DFT results

Crystal & Space group & System & Method & Calculated energy band gap [eV] \\
\hline
RuIr2Si2 & P-3m1, no. 164 & (0001) face, 10.2 Å slab & HSE06 & 0.0 \\